GGA-PBEsol run on ZnInGa, (001) slab, ≈12-Å-thick layer with the outermost Ga substituted by Al, indices in the ordered crystal's lattice basis (remark: doubtful) finished: density of states within about 0.2 eV of the Fermi level = 0.367 states/eV per atom
rev-vdW-DF2 run on SnTe₂ (space group No. 164) finished: density of states within about 0.2 eV of the Fermi level = 0.614 states/eV per atom, mean Fermi velocity = 8.404 10⁵ m/s
HSE06 hybrid DFT run on MoSi2-type Au2Al (space group I4/mmm), (101) surface, 12.4 Å film finished: density of states within about 0.2 eV of the Fermi level = 0.197 states/eV per atom
HSEsol run on MgZrPd₂ (space group No. 123) finished: density of states within about 0.2 eV of the Fermi level = 0.554 states/eV per atom, mean Fermi velocity = 5.376 10⁵ m/s
r2SCAN+SOC run on (010) ScHf₂Zr₃N₆ surface (space group No. 12), 4.8 Å thick film finished: density of states within about 0.2 eV of the Fermi level = 0.570 states/eV per atom
BLYP run on TaPt2Ni (space group Pmmn), (100) surface, 11.0 Å film finished: density of states within about 0.2 eV of the Fermi level = 0.499 states/eV per atom
rev-vdW-DF2 run on Hf₃S₂SeTe₃ (space group No. 8) finished: density of states within about 0.2 eV of the Fermi level = 0.144 states/eV per atom
HSEsol+SOC run on ScZrZn2 (space group P4/mmm), (110) surface, 9.2 Å film finished: density of states within about 0.2 eV of the Fermi level = 0.561 states/eV per atom
r2SCAN+D3(BJ) run on InSb₂Se (space group No. 160), 2D form, 2L finished: density of states within about 0.2 eV of the Fermi level = 0.357 states/eV per atom
HSE06 hybrid DFT run on Au2AgZn (space group P4/mmm), (110) surface, 8.3 Å film (remark: doubtful) finished: density of states within about 0.2 eV of the Fermi level = 0.251 states/eV per atom
r2SCAN meta-GGA run on (100) Ta₃Mo surface (space group No. 139), 11.5 Å thick film finished: density of states within about 0.2 eV of the Fermi level = 1.077 states/eV per atom
HSE06 hybrid DFT run on BaAuNiSn₂ (space group No. 129) (remark: doubtful) finished: density of states within about 0.2 eV of the Fermi level = 0.353 states/eV per atom
HSE06 hybrid DFT run on (112̄0) Mg₂YPd₄Al surface (space group No. 166), 4.5 Å thick film finished: density of states within about 0.2 eV of the Fermi level = 0.390 states/eV per atom
BLYP run on (110) TiW₂Mn surface (space group No. 216), 8.6 Å thick film finished: density of states within about 0.2 eV of the Fermi level = 0.939 states/eV per atom, spin polarisation near the Fermi level = -11.69 %, largest spin moment on one atom = 1.949 μB
GGA-PBEsol run on (110) CoPt₂ surface (space group No. 141), 5.4 Å thick film finished: density of states within about 0.2 eV of the Fermi level = 1.407 states/eV per atom, spin polarisation near the Fermi level = -48.07 %, largest spin moment on one atom = 2.126 μB
GGA-PBEsol run on TiNb₃Ga₂, (010) slab, ≈13-Å-thick layer with the outermost Ga substituted by In, indices in the ordered crystal's lattice basis finished: density of states within about 0.2 eV of the Fermi level = 0.956 states/eV per atom
HSE06 hybrid DFT run on Pd2Ge (space group I4/mmm), (100) surface, 13.9 Å film finished: density of states within about 0.2 eV of the Fermi level = 0.304 states/eV per atom
r2SCAN meta-GGA run on Zr4ZnIn (space group C2/m), (110) surface, 14.5 Å film finished: density of states within about 0.2 eV of the Fermi level = 0.656 states/eV per atom
GGA-PBEsol run on (110) Co₅Ga₄Ge surface (space group No. 123), 8.0 Å thick film finished: density of states within about 0.2 eV of the Fermi level = 0.614 states/eV per atom, largest spin moment on one atom = 0.000 μB
HISS+SOC run on (100) Nb₂Au surface (space group No. 129), 8.4 Å thick film finished: density of states within about 0.2 eV of the Fermi level = 0.433 states/eV per atom
vdW-DF3-opt1 run on (101̄0) Rh₂Au₃Zn₄ surface (space group No. 164), 11.1 Å thick film finished: density of states within about 0.2 eV of the Fermi level = 0.389 states/eV per atom
GGA-PBEsol run on (112̄0) Ti₄InSbN₂ surface (space group No. 187), 4.7 Å thick film finished: density of states within about 0.2 eV of the Fermi level = 0.603 states/eV per atom
MVS run on Mg₃Ga, (111) slab, with a thickness of about 12 Å (remark: doubtful) finished: density of states within about 0.2 eV of the Fermi level = 0.316 states/eV per atom
r2SCAN meta-GGA run on (110) Fr₂NbBr₆ surface (space group No. 225), 11.4 Å thick film finished: density of states within about 0.2 eV of the Fermi level = 1.438 states/eV per atom
MS-PBEl run on (001) TiNbSi₄ surface (space group No. 12), 14.3 Å thick film finished: density of states within about 0.2 eV of the Fermi level = 0.445 states/eV per atom
GGA-PBEsol run on (112̄0) TaRuGe surface (space group No. 187), 8.5 Å thick film finished: density of states within about 0.2 eV of the Fermi level = 0.957 states/eV per atom
r2SCAN+D3(BJ)-ATM+SOC run on (100) Ru₂PtCuAl₂ surface (space group No. 65), 8.3 Å thick film finished: density of states within about 0.2 eV of the Fermi level = 0.915 states/eV per atom
GGA-PBEsol run on ZrPd₂Al₅, (100) slab, ≈10-Å-thick layer with the outermost Al substituted by Cd, indices in the ordered crystal's lattice basis finished: density of states within about 0.2 eV of the Fermi level = 0.526 states/eV per atom
rev-vdW-DF2 run on IrRh3 (space group I4/mmm), (100) surface, 9.5 Å film (remark: doubtful) finished: density of states within about 0.2 eV of the Fermi level = 1.406 states/eV per atom
HISS run on (112̄0) BaLa₂Pt surface (space group No. 166), 4.2 Å thick film finished: density of states within about 0.2 eV of the Fermi level = 1.225 states/eV per atom
vdW-DF-cx run on VPd, (001) slab, ca. 12 Å thick, outermost palladium exchanged for silver (remark: doubtful) finished: density of states within about 0.2 eV of the Fermi level = 1.210 states/eV per atom
WC run on CrMnAl2, (110) film, about 10 Å thick, with Ga for the outermost Al (remark: doubtful) finished: density of states within about 0.2 eV of the Fermi level = 0.525 states/eV per atom, largest spin moment on one atom = 1.614 μB